Computed values

When the (100) Sc₂PdSi₂ surface in P4/mbm, #127 (6.3 Å thick film) is calculated with r²SCAN+D3(BJ), the surface energy per unit area is 2.0 J/m². When the (100) ZrNbGa surface in P4/nmm, #129 (9.6 Å thick film) is calculated with r2SCAN, the density of electronic states g(E) within roughly 0.2 eV on either side of the Fermi level is 0.864 states/eV per atom. We ran r²SCAN+D3(BJ)-ATM on the (010) surface of K2AuAgO4 in Amm2 (6.4 Å film) and found that its CBM depth below vacuum is 3.8 eV. We ran r²SCAN+rVV10 on Nb₂Co₂GaSb in I4̄2d, #122 and found that its computed largest gap near E_F is 0.995 eV and its computed electronic gap between occupied and empty levels is 0.995 eV. We ran WC on BaPbSn₂O₆ in Pmm2, #25 and found that its computed largest gap near E_F is 0.724 eV and its computed electronic gap between occupied and empty levels is 0.724 eV. We ran PBEsol on a neutral Pd vacancy in ZrPdSn in P63/mmc (36-atom cell, from the pure elements) and found that its formation enthalpy is 1.7 eV. When neutral interstitial Ga (Gaᵢ) in In₂Ga₄N₅As in P3, #143 (cell size N_atoms = 36) is calculated with r²SCAN+D3(BJ), the computed electronic gap between occupied and empty levels is 0.000 eV. When BaSrPtGe in R3m is calculated with r2SCAN, the cell volume per atom is 36 Å^3/atom. When the (010) Sr₂ZrO₄ surface in Pbam, #55 (15.3 Å thick film) is calculated with PBEsol, the valence band maximum below the vacuum level is 4.4 eV. We ran vdW-DF2 on the (101) Ag₂In surface in I4₁/amd, #141 (8.2 Å thick film) and found that its electron work function is 4.6 eV. When Fe₃Sn in P6₃/mmc, #194 is calculated with PBEsol, the computed E_g is 0.0 eV. When the (101) scheelite-type hafnium germanate surface (13.2 Å thick film) is calculated with HSE06, the computed E_g is 5.1 eV. We ran r²SCAN+SOC on an In-on-Ti substitution (In_Ti) in Ti₄O₅ in I4/m, #87 (1 in every 16 substituted) and found that its density of electronic states g(E) within roughly 0.4 eV on either side of the Fermi level is 0.406 states/eV per atom. When an I-on-S substitution (I_S) (site 2 of 3) in Sr₂SiS₄ in P2₁/m, #11 (1 in every 16 substituted) is calculated with HSE06, the substitution energy E_sub is 1.7 eV. We ran EAM (force field) on Cu₂PdCo₄Ni in P4/mmm, #123 (remark: doubtful: it relaxed to a cell whose proportions differ from the given one's by over 8%) and found that its cell volume per atom is 12 Å^3/atom. We ran r2SCAN on the (100) Ba₄BiI₅ surface in Immm, #71 (7.7 Å thick film) and found that its computed E_g is 0.0 eV.